Simulation summary

We ran DD-PBE0 on HSE06 geometries on Sr on Hf's site next to interstitial H in HfO2 in Pca21 (charge 0, spin 1/2, about C1 symmetry) (remark: this charge is never the stable one; the electron may be partly the host's own) and found that its total net spin on hydrogen atoms is 0.00 electrons, its total net spin on hafnium atoms is -0.02 electrons, its total net spin on oxygen atoms is 1.00 electrons and its total net spin on strontium atoms is 0.02 electrons.